crystal & symmetry & case & theory & remark & result \\
\hline
the reaction CN* → C* + N* on Hf/N-terminated HfN(100) & - & - & RPBE//rev-vdW-DF2 & the program warned about an electronic state; a much lower path may exist & activation barrier from the adsorbed reactant 3.66 eV \\
Si$_2$N$_2$O & Cmc2$_1$, no. 36 & H–F complex ($\mathrm{H_{i}}$–$\mathrm{F_{O}}$), charge -1, spin 1/2, about Cs symmetry, nucleus: Si with 1 H at 1.76 Å, 3 N at 1.79 to 1.81 Å, 1 F at 1.90 Å and 1 Si at 2.47 Å, with the most spin, mean of 2 alike & HSE06 hybrid DFT & this charge is never the stable one; the isotropic part lacks core polarization & isotropic ²⁹Si hyperfine coupling a -276 MHz; axial ²⁹Si hyperfine coupling b (A∥ = a + 2b) -23.8 MHz \\
heavily Sb-doped 4H-SiC (P6_3mc) with 6.25% substitution on the Si sublattice (3.0×10²¹ cm⁻³) & - & periodically repeated neutral dopants, k site coordinated by 4 C, r2SCAN lattice constants of the pristine host, site symmetry 3m, no SOC & HSE06 on r2SCAN geometries & not checked against measurements; another form is close in energy, and other methods may prefer it; the Fermi level is uncertain & Fermi level above the conduction band edge 0.540 eV \\
gas-phase dissociation MoO2Cl(NEt2)⁺ → MoO2Cl⁺ + NEt2 & - & - & ωB97M-V//ωB97X-D3(BJ) & not checked against measurements; the ion is at best metastable & dissociation energy at 0 K 4.18 eV \\
Pt$_3$Nb$_5$O & P6$_3$/mcm, no. 193 & at the r2SCAN equilibrium geometry & LAK + Boltzmann transport with a constant relaxation time & the same calculation in r2SCAN missed its lab check on Hall coefficients for a constant mean free path; the mean Hall coefficient's sign depends on the scattering that is assumed; may not be converged; so anisotropic that a polycrystal's value can lie far from the mean & ordinary weak-field Hall coefficient at 295 K (negative if electron-like) (field along a) -2.09 ×10⁻¹⁰ m³/C; ordinary weak-field Hall coefficient at 295 K (negative if electron-like) (field along c) -1.36 ×10⁻¹⁰ m³/C; ordinary weak-field Hall coefficient at 295 K (negative if electron-like) (averaged over directions) -1.85 ×10⁻¹⁰ m³/C \\
N vacancy with added O near the interface of Al2O3 on GaN(0001) & - & 1.5 Å from the Al$_2$O$_3$/Ga-face GaN(0001) interface (interface 1), on the GaN side & HISS & one site in one model; shallow levels aren't counted & stable charge with the Fermi level at the VBM of GaN 1 e; stable charge with the Fermi level at the CBM of GaN -1 e \\
H-terminated AlN(0001)-(2×2) with N adatoms & - & reaction In(CH3)3(g) + H* → In(CH3)2* + CH4(g) (exchange with a surface group; the molecule's C atom bonds to the surface group's H atom, and the rest of the molecule stays on the surface) at a surface N adatom, slab model with a 1.00 nm² lateral cell & transition-state theory on ωB97M-V//r2SCAN+rVV10 & not checked against measurements; a higher saddle may lie on the way & log10 of the rate of crossing the barrier in s⁻¹ (from the gas at 1 Torr, per free site, 1100 °C) -1.5; log10 of the rate of crossing the barrier in s⁻¹ (from the gas at 1 Torr, per free site, 1350 °C) -1.1; log10 of the rate of crossing the barrier in s⁻¹ (from the gas at 1 Torr, per free site, 1600 °C) -0.8; log10 of the rate constant of crossing the barrier in s⁻¹ (from the adsorbed state, 1100 °C) 7.0; log10 of the rate constant of crossing the barrier in s⁻¹ (from the adsorbed state, 1350 °C) 7.8; log10 of the rate constant of crossing the barrier in s⁻¹ (from the adsorbed state, 1600 °C) 8.5 \\
Si-O• centre near the interface of SiO$_2$ on Si(001), model 4 & - & within non-crystalline SiO$_2$, 7.4 Å from interface no. 1 & TASK & one site in one model; shallow levels aren't counted & stable charge across the gap of Si -1 e \\
a Ge dangling bond (backed by two Si and one Ge) near the interface of SiO2 on relaxed Si0.5Ge0.5(001) & - & 0.9 Å into the Si0.5Ge0.5 from interface 1, total charge 0, reaction: Ge• + H2 → Ge-H + H & HISS & one path at one site in one model; the released atom ends up bonded, not free; the same calculation in HSE06 missed its lab check & forward barrier 1.35 eV; reverse barrier 1.26 eV; reaction energy (final less initial state) 0.09 eV \\
amorphous phase of Zr$_2$Al$_2$O$_7$ & - & reaction Zr-O + HF → Zr-F + H-O of one molecule with one Zr-O bond, 2-bond average, typical sites & r2SCAN+rVV10 & this method missed its lab check on reaction energies; a learned potential made the glass; the search is unsure in glasses with a metal; many such bonds gave no path; at some sites the attacked bond doesn't fully break & reaction energy (from the free gas and the empty glass, negative if favourable) 0.16 eV \\
CH$_2$CH$_2$CH$_2$CHCH$_2$CH$_2$CHCH ring adsorbed on Al/Ir-terminated IrAl(110) & - & - & r2SCAN+rVV10//rev-vdW-DF2 & the same calculation in rev-vdW-DF2 missed its lab check & formation energy (against CH4(g) and H2(g)) 6.97 eV \\
3C-SiC & F-43m & F on C's site, 3C polytype, charge +2, spin 1/2, about C3v symmetry, nucleus: C with 4 Si at 1.88 to 1.89 Å, 6.56 Å from the atom with the most spin, mean of 3 alike & HSE06 hybrid DFT & probably depends on the cell's size & isotropic ¹³C hyperfine coupling a 10.3 MHz; axial ¹³C hyperfine coupling b (A∥ = a + 2b) 0.03 MHz; net spin on the atom (in its Voronoi cell) 0.002 electrons; net s spin on the atom (in its PAW sphere) 0.001 electrons \\